compound  symmetry  system  functional  result
β-silver aluminium oxide  -  biaxially strained by +2.4% in the (010) plane  GGA-PBEsol  d$_{max}$ from Ag to its first coordination shell 2.515 Å; strain perpendicular to the (010) plane -2.672 %
WTaAg2  Imm2  -  GGA-PBEsol  d$_{max}$ from Ag to its first coordination shell 3.340 Å
MoAg  Cmmm  uniaxial strain ∥ [100]: +2.4%  GGA-PBEsol  d$_{max}$ from Ag to its first coordination shell 3.492 Å; average transverse strain -1.184 %
AgAu2  Cmcm  -1% biaxial strain in the (001) plane  GGA-PBE  d$_{max}$ from Ag to its first coordination shell 2.951 Å; strain perpendicular to the (001) plane 1.426 %
InAg$_{3}$O$_{2}$  Cmme  pressurized to 6 GPa  r²SCAN  d$_{max}$ from Ag to its first coordination shell 2.116 Å; relative change in volume ΔV/V$_{0}$ -13.06 %
Ag$_{3}$AuCu$_{2}$Sn$_{2}$  Amm2  pressurized to 10 GPa  GGA-PBEsol  d$_{max}$ from Ag to its first coordination shell 2.912 Å; relative change in volume ΔV/V$_{0}$ -7.165 %
K$_{4}$AgAuSbAs  Cm  biaxially strained by +0.75% in the (001) plane  GGA-PBEsol  d$_{max}$ from Ag to its first coordination shell 2.670 Å; strain perpendicular to the (001) plane -0.643 %
Ag2S  Cmcm  -2.4% biaxial strain in the (100) plane  GGA-PBEsol  d$_{max}$ from Ag to its first coordination shell 2.624 Å; strain perpendicular to the (100) plane 1.864 %
AgAu$_{2}$Sn  Pmm2  uniaxial strain ∥ [010]: +1.2%  r²SCAN  d$_{max}$ from Ag to its first coordination shell 3.031 Å; average transverse strain -0.469 %
AgCuS$_{2}$  P2$_{1}$/c  biaxially strained by -2.4% in the (001) plane  GGA-PBE  d$_{max}$ from Ag to its first coordination shell 2.503 Å; strain perpendicular to the (001) plane 2.661 %
Au$_{4}$AgIn$_{2}$Sn  Pmm2  uniaxial strain ∥ [100]: -2.25%  r²SCAN  d$_{max}$ from Ag to its first coordination shell 3.020 Å; average transverse strain 0.767 %
NiAgCu$_{2}$  P2$_{1}$/m  biaxially strained by -2% in the (010) plane  GGA-PBEsol  d$_{max}$ from Ag to its first coordination shell 2.699 Å; strain perpendicular to the (010) plane 2.292 %